DFT results

model structure 2 for the SiO₂-on-Si(001) system, O atom (bonded to 2 Si at 1.62 to 1.64 Å with an angle of 144°; 3.5 Å from the defect's centre; 2.8 Å into the Si from the interface) at a regular Si-Si bond with added H (charge 0; spin moment 1 μB; 1.8 Å into the Si from the interface) in a stack
functional: HSE06 ΔSCF
remark: atoms' shifts narrowly missed their lab check; one small model of the interface; the mean of any spin-split line; atoms move off their sites; the passivant doesn't stay bonded at the defect; the named bond stays whole, and another breaks; includes this model's interface dipole
O 1s CLS vs. mean BE inside defect-free a-SiO₂: -1.61 eV

ordered Hf₀.₅Zr₀.₅O₂ (space group Pc, monoclinic), vacancy on the oxygen sublattice (V_O), polar orthorhombic phase, Hf and Zr in alternate (001) planes, charge 0, on the O site with 2 Hf at 2.12 to 2.24 Å and 2 Zr at 2.15 to 2.26 Å, atom: O with 2 Hf at 2.10 to 2.17 Å and 2 Zr at 2.17 to 2.33 Å, 2.4 Å from the defect
functional: PBEsol ΔSCF on r²SCAN geometries
remark: such values missed their lab check
O 1s binding energy shift with respect to the corresponding site in the pristine bulk: 0.11 eV
O 1s BE shift referenced to the mean over O sites in the pristine host: 0.34 eV